gallium phosphide (GaP), gallium-site selenium (Se_Ga), 6.25% Se / HSE12 / computed gap between filled and empty levels 0.817 eV / net spin moment of the cell 1 μB / largest spin moment on one atom 0.269 μB
InGa5As4Sb2 [P3m1], neutral arsenic-on-gallium antisite defect (As_Ga) (site 2 of 5), 36-atom cell / HSE06 / computed gap between filled and empty levels 0.000 eV / net spin moment of the cell 0.000 μB / largest spin moment on one atom 0.000 μB
Al6C3N2 [R-3m], aluminum-site zinc (Zn_Al) (next to 1 C and 3 N), 1 in 24 / HSE06 (remark: doubtful: a missing or small moment may come from starting with too little spin, or none) / computed gap between filled and empty levels 0.000 eV
Sn3Ge4Si5 [Pm], neutral silicon vacancy defect (Vac_Si) (site 5 of 5), 24-atom cell / TASK / computed gap between filled and empty levels 0.000 eV
HfSn2SiO8 [I-4m2], neutral tin vacancy defect (Vac_Sn) (8-fold site), 48-atom cell / HSE06 / computed gap between filled and empty levels 2.160 eV / net spin moment of the cell 4 μB / largest spin moment on one atom 0.422 μB
ordered Cd0.5Hg0.5S0.25Se0.75 [Pm], selenium-site tellurium (Te_Se) (site 1 of 3), 1 in 12 / LDA / computed gap between filled and empty levels 0.000 eV
HfZrTiPdNi3As4 [P1], neutral arsenic interstitial (As_i), 33-atom cell / PBEsol / computed gap between filled and empty levels 0.000 eV
Y5Sc3As8 [R-3m], neutral arsenic vacancy defect (Vac_As) (next to 3 Sc and 3 Y), 32-atom cell / PBEsol0 (remark: doubtful) / computed gap between filled and empty levels 0.000 eV / net spin moment of the cell 0.000 μB / largest spin moment on one atom 0.000 μB
alpha-magnesium sesquicarbide, magnesium-site bromine (Br_Mg), 1 in 16 / DD-RSH-CAM / computed gap between filled and empty levels 1.265 eV / net spin moment of the cell 1 μB / largest spin moment on one atom 0.163 μB
In6ReO12 [R-3], neutral hydrogen in an interstitial position (H_i), 38-atom cell / HSE06 / computed gap between filled and empty levels 1.588 eV / net spin moment of the cell 3 μB / largest spin moment on one atom 1.707 μB
orthorhombic strontium digermanide, neutral germanium vacancy defect (Vac_Ge) (site 1 of 3), 24-atom cell / TM / computed gap between filled and empty levels 0.067 eV
antimony trisulfide (Sb2S3) [P-1], antimony-site lead (Pb_Sb) (site 3 of 4), 1 in 16 / HSE06+D3(BJ) / computed gap between filled and empty levels 0.000 eV
Ga4NP2As [Cm], phosphorus-site tellurium (Te_P) (site 2 of 2), 1 in 8 / r2SCAN+rVV10 / computed gap between filled and empty levels 0.000 eV
ordered Sb2S0.5Se0.5Te2 [R3m], sulfur-site chlorine (Cl_S), 1 in 4 / HSE06+D3(BJ) / computed gap between filled and empty levels 0.000 eV
ordered CdS0.5Se0.5 [I212121], sulfur-site antimony (Sb_S) (site 1 of 2), 1 in 8 / r2SCAN / computed gap between filled and empty levels 0.000 eV
monazite-type bismuth phosphate [P21/c], phosphorus-site silicon (Si_P), 12.5% Si / r2SCAN / computed gap between filled and empty levels 0.000 eV